Computed values

1. Ba4Co2S4I5 [I4/m]: r²SCAN+rVV10 ρ 4.94 g/cc, decomposition energy (negative if stable) -2 meV per atom, cohesive energy per atom 4.27 eV atom⁻¹
2. GeNb3Se6 [P63/mcm]: r²SCAN ρ 6.11 g/cc, decomposition energy (negative if stable) 24 meV per atom, cohesive energy per atom 4.72 eV atom⁻¹, D(E_F) 0.34 per eV per atom
3. RbIF4 [I4/mcm]: r²SCAN mean atomic volume 21.1 Å3/atom
4. PrAlSi [I4_1md], no spin: GGA-PBE B_0 83 GPa
5. cubic LiI, no spin: r²SCAN+rVV10 computed energy gap 4.96 eV; vs lab value: LiI (NaCl structure, Fm-3m): band gap = 6.1 eV
6. CsLa4Sb3Se2 [R3m]: HSE net magnetization 0.00 Bohr magnetons per atom
7. K2MnO4 [Fd-3m]: r²SCANh energy gap at the r²SCANh level 1.35 eV, offset of the lowest direct bandgap above the fundamental bandgap with the r2SCANh hybrid functional 0.00 eV
8. GdYbTh2Si8 [P6/mmm]: r²SCAN ΔE_f -0.58 eV atom⁻¹
9. Co2PtS3 [P4_2/mmc], double counting: following, kelvin: 600: PBEsol+DMFT at 600 K, paramagnetic gap in the paramagnetic DMFT spectral function 0.9 eV, largest long-lived local moment along one axis in paramagnetic DMFT 2.6 μ_B, largest instantaneous local magnetic moment along one axis from DMFT 2.72 μ_B
10. Ba3Hf2ZrO9 [P4/mmm]: HSE net magnetization 0.00 Bohr magnetons per atom
11. BaTa2O6 [P-31m], temperature: 1200: PET-MAD corrected by r²SCAN average linear CTE (300–1200 K, MD with a DFT-corrected MLIP) 8.6 ×10⁻⁶ K⁻¹, thermal expansion anisotropy (max − min over the cell axes) from 300 K to 1200 K in MD with a DFT-corrected potential 6.7 ×10⁻⁶ K⁻¹, magnitude of the mean linear thermal expansion coefficient from 300 to 1200 K 8.6 ×10⁻⁶ K⁻¹
12. GeSi2O6 [I-42d]: r²SCAN mean atomic volume 15.1 Å3/atom